The point defect V_Na (q = 0) in sodium hexafluorobismuthate (NaBiF6) (space group Fm-3m, #225) (32-atom cell) was studied in PBEsol, where its calculated largest spacing between adjacent energy levels near the Fermi level equals 2.858 eV and its calculated highest occupied to lowest unoccupied eigenvalue gap equals 0.000 eV.
Within revTPSS, AlNbN2 (space group R-3m, #166) is found to have an average DOS within approximately ±0.4 eV of the Fermi level of 0.227 states/eV per atom.
Within PET-OMat-S (machine-learned potential), a (11-20)-oriented NbVN2 surface (space group P3m1, #156) (9.2 Å film) is found to have an E_surf of 1.2 J m-2.
Within SCAN, a (001) slab of barium tellurite (BaTeO3) (space group P21/m, #11) (6.8 Å film) (remark: doubtful: it includes the strain energy of another functional's geometry) is found to have an E_surf of 0.2 J m-2.
Within PBEsol, a (010)-oriented PtNiGe2 surface (space group P21/m, #11) (5.4 Å film) is found to have an E_surf of 1.5 J m-2.
A (100) slab of umangite (Cu3Se2) (12.5 Å film) was studied in PBEsol, where its E_surf equals 1.1 J m-2.
CdHfO3 (space group Cm) was studied in PBE, where its V/N equals 13 Å³ per atom.
Ga4AsP3 (space group P-43m, #215) was studied in PBE, where its highest Γ-point phonon frequency of the simulation cell equals 338.2 cm-1 and its mixing energy relative to GaP and GaAs in the F-43m structure equals 7.258 meV atom⁻¹.
Within PBE, a (001)-oriented Sc2AlN3 surface (space group Immm, #71) (4.6 Å film) is found to have an average nearest-neighbor distance ⟨d_NN⟩ of 2.100 angstrom, a slab thickness d between the centres of the outermost atoms of 2.914 angstrom and a smallest interatomic separation of 2.078 angstrom.
The (0001) surface of In2O3 (space group P3121) (9.8 Å film) was studied in MACE-MPA-0 (machine-learned potential), where its E_surf equals 1.2 J m-2.
Within PBEsol, a (001)-oriented Pt3Au surface (space group C2/c, #15) (4.6 Å film) is found to have an E_surf of 1.6 J m-2.
SnSi2CGe2 (space group P3m1, #156) was studied in LDA, where its calculated highest occupied to lowest unoccupied eigenvalue gap equals 0.000 eV.